Simulation summary

Crystal	Space group	System	Method	Cell volume per atom [Å^3/atom]
Lu6WO12	R-3	-	r2SCAN meta-GGA	12.9
YScInN3	Imm2	-1.5% uniaxial strain along [001]	GGA-PBEsol	12.6
Cu3VS3Te	R3m	-	OFR2	20.3
Ti2Co3NiSi4	C222	-	GGA-PBEsol	12.5